DFT results

| formula | space group | system | functional | remark | result |
|---|---|---|---|---|---|
| LaNiO2(O2) | P-1 | - | r2SCAN+U and HSE06 | - | high-frequency relative permittivity 4.86; ionic contribution to the dielectric constant 9.94; index of refraction (n) 2.20; linear birefringence 0.453; sub-bandgap reflectance 0.141; electronic polarizability 10.4 Å³ per formula unit |
| MnSe4V2 | No. 12 | - | r2SCAN | - | mean atomic volume 20.1 Å3/atom |
| BRh3Zr | No. 221 | - | r2SCAN | - | maximum phonon frequency 689 cm⁻¹; first moment of the normalized phonon density of states 235 cm⁻¹; θD (from mean phonon frequency) 450 K; widest phononic band gap 246 cm⁻¹; zero-point vibrational energy (ZPVE) 43.6 meV per atom; gravimetric heat capacity at constant volume (298 K) 0.264 J g⁻¹ K⁻¹ |
| AgC2O2 | No. 14 | - | r2SCAN + spin-orbit coupling | - | intrinsic Seebeck coefficient at 900 K -736 μV/K |
| BaCu3InS4 | No. 40 | p-type carriers | r2SCAN + spin-orbit coupling | The undoped crystal's own electrons and holes change the coefficient by 10 μV/K or more up to 10¹⁸ per cm³ at 900 K, and the second set's often at heavier doping and lower temperature too. Those values hang on the gap, and on giving electrons and holes the same relaxation time. r2SCAN usually makes a gap too narrow. HSE06 gives these bands a gap of 2.03 eV | Seebeck coefficient S at T = 300 K and doping concentration 1e+18 cm⁻³ 604 μV/K; Seebeck coefficient S at T = 300 K and doping concentration 1e+19 cm⁻³ 407 μV/K; Seebeck coefficient S at T = 300 K and doping concentration 1e+20 cm⁻³ 219 μV/K; Seebeck coefficient S at T = 300 K and doping concentration 1e+21 cm⁻³ 62 μV/K |
| B4DyW | No. 55 | - | r2SCAN | - | rms vibrational amplitude of Dy in the a direction at 298 K 0.052 Å; RMS atomic displacement (Dy, b axis, 298 K) 0.052 Å; √⟨u_c²⟩ of Dy at 298 K 0.050 Å; rms vibrational amplitude of W in the a direction at 298 K 0.041 Å; RMS atomic displacement (W, b axis, 298 K) 0.041 Å; √⟨u_c²⟩ of W at 298 K 0.042 Å |
| O5S2Ti2Y2 | No. 139 | at 300 K | r2SCAN | - | κL along a 9.0 W m⁻¹ K⁻¹; LTC along the b-axis 9.0 W m⁻¹ K⁻¹; lattice thermal conductivity κl in the c direction 3.7 W m⁻¹ K⁻¹ |
| Cu2O | No. 224 | - | r2SCAN | - | mean coefficient of linear thermal expansion at 1000 K 1.3 10⁻⁶/K; mean coefficient of linear thermal expansion at 1300 K 1.4 10⁻⁶/K |
| beta-O2Pt | No. 58 | at 300 K | r2SCAN | - | 3rd-order/2nd-order force ratio in percent for thermal displacements with classical statistics 12; percentage share of four-phonon interactions in the scattering of heat-conducting phonons 3; 100 × κC/(κP + κC) 0.00 |
| tetragonal SrTiO3 | I4/mcm | electrons | HSE06 + spin-orbit coupling | - | maximum PF/τ at 300 K 24 ×10¹⁰ W/(m K² s); maximum PF/τ at 600 K 67 ×10¹⁰ W/(m K² s); maximum PF/τ at 900 K 110 ×10¹⁰ W/(m K² s) |
| Cu2K2S4Th | No. 12 | p-type carriers | HSE06 + spin-orbit coupling | - | maximum PF/τ at 300 K 11 ×10¹⁰ W/(m K² s); maximum PF/τ at 600 K 18 ×10¹⁰ W/(m K² s); maximum PF/τ at 900 K 23 ×10¹⁰ W/(m K² s) |
| In3SbS6 | P21/m | - | r2SCAN+rVV10 | - | calculated energy gap 1.85 eV |